Computed values

Calculations on BaVF5 (#15) with r²SCAN+U yield a formation energy of -3.62 eV atom⁻¹.
With HSE, we obtain for PdCrBr6 (C2/m) a computed smallest direct gap of 1.37 eV.
Calculations on YMnNiC2 (#119) with r²SCAN yield an average Bader charge of Y of 1.77 e, an average Bader charge of Mn of 0.75 e, an average Bader charge of Ni of 0.23 e and an average Bader charge of C of -1.37 e.
Calculations on Sc4C2As (#63) with r²SCAN yield a shear modulus μ of 81.7 GPa, a modulus of elasticity in tension of 200 GPa, a Poisson coefficient of 0.23, a crystallographic density D_x of 4.10 g/cc, a bulk modulus (K) of 121 GPa and a universal anisotropy index A^U of 0.15.
With r²SCAN+U, we obtain for Sr3Mn2NbO9 (P-3m1) an absolute value of the nuclear quadrupole coupling constant of niobium of 37.7 MHz and a highest ν_NQR(Nb) of 6.26 MHz.
Calculations on Ti4GeBi2 (#140) with r²SCAN yield a mean Bader atomic volume of titanium of 12.9 Å^3, a mean Bader atomic volume of germanium of 20.3 Å^3 and a mean Bader atomic volume of bismuth of 33.6 Å^3.
With r²SCAN, we obtain for La2Sc4Si3O2 (#139) (remark: metallic, and in good metals electrons carry most of the heat) a B/G ratio of 1.47, a v_l of 6.32 km s⁻¹, a S-wave velocity V_S of 3.78 km s⁻¹, an average sound velocity of 4.18 km s⁻¹, a T_D of 459 K and a minimal lattice thermal conductivity (k_min) of 1.0 W/m-K.
With r²SCAN, we obtain for Rh2MoGa (#123) a bulk modulus of 252 GPa.
Calculations on ordered RbI0.5Br0.5 (#166) with r²SCAN+rVV10 yield a volume of 44.2 Å^3/atom.
With r²SCAN, we obtain for La2CoRhN (P4/mmm) a Drude plasma frequency of 2.82 eV, a root-mean-square Fermi velocity of 4.13 ×10⁵ m/s, a product of electrical resistivity ρ and carrier mean free path λ of 27.0 ×10⁻¹⁶ Ω m², a lowest plasma frequency ω_p of 2.03 eV, a maximum plasma frequency of 3.95 eV and a resistivity × MFP along the best axis of 14.9 ×10⁻¹⁶ Ω m².
Calculations on TaZn16 (#63) with r²SCAN yield a first-neighbor distance r(Zn–Zn) of 2.47 angstrom and a distance between the nearest tantalum and zinc atoms of 2.74 angstrom.
Calculations on Pt2AuGe4 (R-3m) with r²SCAN yield an unscreened Drude plasma frequency ħω_p of 5.55 eV, a minimum unscreened plasma energy over polarizations of 4.21 eV, an energy of the lowest-lying plasmon of 16.60 eV, a quasi-static Q_LSPR (−ε_1/ε_2) at 633 nm of 0.49, a fraction of incident sunlight absorbed by an opaque specimen of 34 % and a luminous transmittance of a 10 nm thick film of 23 %.
With r²SCAN+rVV10, we obtain for FrYHgSe3 (Cmcm) a mean Bader atomic volume of francium of 41.6 Å^3, a mean Bader atomic volume of yttrium of 15.3 Å^3, a mean Bader atomic volume of mercury of 24.1 Å^3 and a mean Bader atomic volume of selenium of 36.2 Å^3.
Calculations on CdTcO4I (C2/m) with r²SCAN shifted to the HSE06 gap yield a computed absorption threshold measured from the band-gap energy of 0.21 eV, an E_onset (direct absorption, α = 10/μm) of 2.94 eV, a coefficient of direct absorption for 589 nm light of 0.00 per μm and an ideal solar cell efficiency for a 0.5 μm thick absorber with direct absorption only of 14.5 %.
Calculations on Y4AgTeSe2 (P2/m) with r²SCAN+rVV10 yield an interband ε_2 at 0.5 eV of 37, an interband ε_2 at 0.75 eV of 29, an interband ε_2 at 1 eV of 27, an interband ε_2 at 1.25 eV of 18, an interband ε_2 at 1.5 eV of 14 and an interband ε_2 at 2 eV of 9.1.
With r²SCAN, we obtain for Mn9Fe4Ga11 (#65) a Drude plasma frequency of 1.81 eV, a root-mean-square Fermi velocity of 1.80 ×10⁵ m/s, a product of electrical resistivity ρ and carrier mean free path λ of 30.2 ×10⁻¹⁶ Ω m², a lowest plasma frequency ω_p of 1.55 eV, a maximum plasma frequency of 1.98 eV and a resistivity × MFP along the best axis of 24.2 ×10⁻¹⁶ Ω m².
Calculations on TaMoRhPt (Pmmm) with r²SCAN yield a tantalum 5d density of states at the Fermi energy per eV per tantalum atom of 0.34, a molybdenum 4d density of states at the Fermi energy per eV per molybdenum atom of 0.76, a rhodium 4d density of states at the Fermi energy per eV per rhodium atom of 0.29 and a platinum 5d density of states at the Fermi energy per eV per platinum atom of 0.19.
With r²SCAN, we obtain for CaNi4Zn (#216) a site-projected magnetic moment of Ca of -0.03 Bohr magnetons and a site-projected magnetic moment of Ni of 0.43 Bohr magnetons.
Calculations on LaIr4B4 (#86) with r²SCAN (remark: metallic, and in good metals electrons carry most of the heat) yield a B/G ratio of 2.63, a v_l of 5.22 km s⁻¹, a S-wave velocity V_S of 2.62 km s⁻¹, an average sound velocity of 2.94 km s⁻¹, a T_D of 371 K and a minimal lattice thermal conductivity (k_min) of 1.0 W/m-K.
Calculations on EuOsRhB2 (#22) with r²SCAN yield a net spin moment of 1.34 μB/atom.
With r²SCAN, we obtain for Ta2WFe (P4/mmm) a bulk modulus of 223 GPa.
With r²SCAN, we obtain for TiTa2Nb (F-43m) a bulk modulus of 162 GPa.
With r²SCAN+rVV10, we obtain for CaMnBi2 (#129) a reflectance trough wavelength of 600 nm and a dip reflectance of 35 %.
With r²SCAN, we obtain for GdCo3Ga2 (#191) a number of electrons in occupied 5d states per Gd atom of 2.3, a gadolinium 5d band centre (filled states only, Fermi level at zero) of -2.91 eV, a number of electrons in occupied 4f states per Gd atom of 7.0, a gadolinium 4f band centre (filled states only, Fermi level at zero) of -5.11 eV, a number of electrons in occupied 3d states per Co atom of 7.8 and a cobalt 3d band centre (filled states only, Fermi level at zero) of -2.34 eV.